First-principles data

NiAsS (P2$_1$3, no. 198) / r2SCAN / colour CIELAB (L*): 71 / colour CIELAB (a*): 3 / colour CIELAB (b*): -5 / colour CIELAB (C*): 6
Al$_6$PtSi$_2$ (P$\bar{6}$2m, no. 189) / r2SCAN / colour CIELAB (L*): 86 / colour CIELAB (a*): -2 / colour CIELAB (b*): -2 / colour CIELAB (C*): 3
YCrC2 (P63/mmc) / r2SCAN / colour CIELAB (L*): 72 / colour CIELAB (a*): 1 / colour CIELAB (b*): 2 / colour CIELAB (C*): 2
In$_2$CaAs (Amm2, no. 38) / r2SCAN+rVV10 / colour CIELAB (L*): 77 / colour CIELAB (a*): -2 / colour CIELAB (b*): -6 / colour CIELAB (C*): 6
BaZnIn2Ge (Imm2) / r2SCAN / colour CIELAB (L*): 81 / colour CIELAB (a*): -3 / colour CIELAB (b*): 0.00 / colour CIELAB (C*): 3
ZnFeLa$_2$C (P4/mmm, no. 123) / r2SCAN / colour CIELAB (L*): 78 / colour CIELAB (a*): 0.00 / colour CIELAB (b*): -1 / colour CIELAB (C*): 1
MgSc$_3$O (Cmcm, no. 63) / r2SCAN / colour CIELAB (L*): 74 / colour CIELAB (a*): 2 / colour CIELAB (b*): 2 / colour CIELAB (C*): 3
Ta5Au (Cmmm) / r2SCAN / colour CIELAB (L*): 80 / colour CIELAB (a*): 1 / colour CIELAB (b*): 4 / colour CIELAB (C*): 4
ordered LaSb$_{0.75}$As$_{0.25}$ (Cmmm, no. 65) / r2SCAN+rVV10 / colour CIELAB (L*): 65 / colour CIELAB (a*): 0.00 / colour CIELAB (b*): -4 / colour CIELAB (C*): 4
Al$_2$MgSc (P4/mmm, no. 123) / r2SCAN / colour CIELAB (L*): 81 / colour CIELAB (a*): 1 / colour CIELAB (b*): 1 / colour CIELAB (C*): 1
NiCaGe$_3$ (Cmmm, no. 65) / r2SCAN / colour CIELAB (L*): 73 / colour CIELAB (a*): 0.00 / colour CIELAB (b*): -2 / colour CIELAB (C*): 2
SrMg10Zn2 (Fmmm) / r2SCAN / colour CIELAB (L*): 92 / colour CIELAB (a*): 0.00 / colour CIELAB (b*): 0.00 / colour CIELAB (C*): 0.00
NiLaCaO$_4$ (I4mm, no. 107) / r2SCAN+U / colour CIELAB (L*): 39 / colour CIELAB (a*): 1 / colour CIELAB (b*): -4 / colour CIELAB (C*): 4
InAu$_4$Ca$_2$Ge$_3$ (P$\bar{4}$m2, no. 115) / r2SCAN / colour CIELAB (L*): 73 / colour CIELAB (a*): 7 / colour CIELAB (b*): -2 / colour CIELAB (C*): 7
PtAgAu (C2/m) / r2SCAN / colour CIELAB (L*): 83 / colour CIELAB (a*): -1 / colour CIELAB (b*): 4 / colour CIELAB (C*): 4
LaNi2Zn3 (P6/mmm) / r2SCAN / colour CIELAB (L*): 77 / colour CIELAB (a*): 1 / colour CIELAB (b*): -1 / colour CIELAB (C*): 2
Al$_5$Ru$_6$As (Immm, no. 71) / r2SCAN / colour CIELAB (L*): 63 / colour CIELAB (a*): -4 / colour CIELAB (b*): -11 / colour CIELAB (C*): 12
Rh$_5$Ca$_2$GeSi$_2$ (P4/mbm, no. 127) / r2SCAN / colour CIELAB (L*): 77 / colour CIELAB (a*): 0.00 / colour CIELAB (b*): 6 / colour CIELAB (C*): 6
MgYSi$_2$ (I4$_1$/amd, no. 141) / r2SCAN / colour CIELAB (L*): 77 / colour CIELAB (a*): 0.00 / colour CIELAB (b*): 0.00 / colour CIELAB (C*): 1
Ni$_4$Y$_3$ (Immm, no. 71) / r2SCAN / colour CIELAB (L*): 81 / colour CIELAB (a*): 1 / colour CIELAB (b*): 2 / colour CIELAB (C*): 2
AlFe$_4$W (F$\bar{4}$3m, no. 216) / r2SCAN / colour CIELAB (L*): 81 / colour CIELAB (a*): 0.00 / colour CIELAB (b*): -2 / colour CIELAB (C*): 2
antiperovskite Cu$_3$PdN / r2SCAN / colour CIELAB (L*): 75 / colour CIELAB (a*): -1 / colour CIELAB (b*): -1 / colour CIELAB (C*): 1
AgSeS (P2/m, no. 10) / r2SCAN / colour CIELAB (L*): 62 / colour CIELAB (a*): 7 / colour CIELAB (b*): 29 / colour CIELAB (C*): 30
W$_4$B$_3$ (C2/m, no. 12) / r2SCAN / colour CIELAB (L*): 79 / colour CIELAB (a*): 4 / colour CIELAB (b*): 10 / colour CIELAB (C*): 10
Ir$_4$LaSrGe$_4$ (P4/mmm, no. 123) / r2SCAN / colour CIELAB (L*): 70 / colour CIELAB (a*): 3 / colour CIELAB (b*): -2 / colour CIELAB (C*): 4
CuPt$_2$ (Pnma, no. 62) / r2SCAN / colour CIELAB (L*): 87 / colour CIELAB (a*): 1 / colour CIELAB (b*): 4 / colour CIELAB (C*): 4
Fr2TlCuBr6 (Fm-3m) / r2SCAN+rVV10 / colour CIELAB (L*): 26 / colour CIELAB (a*): 29 / colour CIELAB (b*): -9 / colour CIELAB (C*): 30
PdRh$_3$La$_2$Ge$_4$ (P$\bar{4}$m2, no. 115) / r2SCAN / colour CIELAB (L*): 72 / colour CIELAB (a*): 5 / colour CIELAB (b*): 2 / colour CIELAB (C*): 5
Sc4PdCu2Zn (R-3m) / r2SCAN / colour CIELAB (L*): 69 / colour CIELAB (a*): 2 / colour CIELAB (b*): 9 / colour CIELAB (C*): 9
La$_4$P$_3$Cl (Cmmm, no. 65) / r2SCAN+rVV10 / colour CIELAB (L*): 56 / colour CIELAB (a*): -4 / colour CIELAB (b*): -4 / colour CIELAB (C*): 6
Pt$_2$Ba$_6$S (R$\bar{3}$, no. 148) / r2SCAN / colour CIELAB (L*): 58 / colour CIELAB (a*): 10 / colour CIELAB (b*): 23 / colour CIELAB (C*): 25
Cu$_2$PtIr$_3$B$_3$ (Amm2, no. 38) / r2SCAN / colour CIELAB (L*): 77 / colour CIELAB (a*): 0.00 / colour CIELAB (b*): 2 / colour CIELAB (C*): 2